Calculated properties

1. film of Ti2AlC(0001) on InSb(111)A: r2SCAN+rVV10 with HSE06 band edges (remark: this method failed a lab check: a barrier's change between two metals on one substrate) E_c − E_F at the interface 0.232 eV, E_F − E_v at the interface -0.143 eV
2. I41/amd Sn(100) on R-3m Sb2Te3(0001): r2SCAN+rVV10 (remark: this method failed a lab check: work of separation) work of separation 0.430 J m⁻²
3. Fd-3m YPt2(111) on P63/mmc AlTi4N3(0001): r2SCAN+rVV10 work of separation 4.74 J m⁻², shortest interfacial contact distance 2.47 Å, junction contact potential 0.0534 eV
4. Ta(110)/ML ZrSe2 contact: r2SCAN+rVV10 with HSE06 band edges (remark: the sheet didn't stay whole; this method failed a lab check: a barrier's change between two contacts, against spectra) E_c − E_F at the interface 0.444 eV, E_F − E_v at the interface 0.598 eV
5. AlSb0.8125As0.1875/GaSb heterojunction on a (001) GaSb substrate: HSE06 + spin-orbit coupling band offset CBM(GaSb) − CBM(AlAs0.1875Sb0.8125) -0.318 eV, band offset VBM(AlAs0.1875Sb0.8125) − VBM(GaSb) -0.534 eV, theoretical band gap E_g of AlSb0.8125As0.1875 1.44 eV, theoretical band gap E_g of GaSb 0.589 eV
6. Pt(111)/Nb2B3(010): r2SCAN+rVV10 work of separation 5.30 J m⁻², shortest interfacial contact distance 2.49 Å, junction contact potential 1.69 eV
7. Mo2GaC(0001)/SiS2(100): r2SCAN+rVV10 shortest interfacial contact distance 2.35 Å, dipole-induced potential shift at the interface -0.538 eV
8. film of TaN(10-10) [P-6m2] on orthorhombic perovskite BaTiO3(100): r2SCAN+rVV10 with HSE06 band edges (remark: this method failed a lab check: a barrier's change between two metals on one substrate) E_c − E_F at the interface 0.743 eV, E_F − E_v at the interface 2.77 eV
9. TlSbTe2(01-12)/MoO3(100): r2SCAN+rVV10 work of separation 0.331 J m⁻², shortest interfacial contact distance 2.88 Å, dipole-induced potential shift at the interface -1.76 eV
10. BaSnO3/SrZrO3 heterojunction on a (001) PbHfO3 substrate: a dielectric-dependent hybrid + spin-orbit coupling (remark: this method failed a lab check: barrier for electrons) band offset CBM(SrZrO3) − CBM(BaSnO3) 2.82 eV
11. C2/c Cu6Sn5(001) on P63/mmc Dy(10-10): r2SCAN+rVV10 work of separation 2.79 J m⁻², shortest interfacial contact distance 2.65 Å, junction contact potential 0.970 eV
12. La2Zr2O7(110)/cubic ZnS(110) heterostructure: r2SCAN+rVV10 with HSE06 band edges band offset VBM(La2Zr2O7) − VBM(ZnS) -1.49 eV, band offset CBM(La2Zr2O7) − CBM(ZnS) 0.650 eV